Q: What does optB86b-vdW give for a 2D sheet of Br2Cd [R-3m] (number of layers: 1)?
A: The EA is 4.14 eV.

Task: estimate the HSE12 result for the (110) surface of Fr2Te3 [Cmc21] (20.8 Å film).
Answer: EA 2.83 eV

Q: What does r²SCAN give for HgSnTe4Tl2(100) [I-42m] (4.2 Å thick)?
A: The EA is 4.45 eV.

Task: estimate the TM result for a (11-20) surface slab of AlGa4N2P3 (with a thickness of about 7 Å, orientation given in the ordered crystal's own axes).
Answer: EA 4.20 eV

Q: What does LDA give for the (001) surface of AlNbO4 [P2/c] (4.9 Å film)?
A: The EA is 4.56 eV.

Task: estimate the WC result for a 2D sheet of Hf2S4Se2Sn [Cm] (2 ML) (remark: doubtful).
Answer: EA 5.41 eV

Task: estimate the LDA result for Cs2Ge2Hg3S8(001) [P-1] (8.5 Å thick).
Answer: EA 3.87 eV

Q: What does HSEsol give for FSeZn(100) [C2] (6.8 Å thick)?
A: The EA is 4.94 eV.

Task: estimate the PBEsol result for InS2Sc(11-20) [R-3m] (3.7 Å thick).
Answer: EA 3.52 eV

Q: What does TM give for the (100) surface of CaPtH4 [Immm] (9.6 Å film)?
A: The EA is 3.58 eV.

Q: What does SG4 give for the (11-20) surface of Y2SSeH2 [P-3m1] (9.4 Å film)?
A: The EA is 2.83 eV.

Task: estimate the rev-vdW-DF2 result for a 2D sheet of ordered GeSe0.5Te0.5 [Pmc2_1] (2 ML) (remark: doubtful: the cells may differ in a second way, such as a distortion that only some of them made, so their differences needn't come from the stated change).
Answer: EA 4.04 eV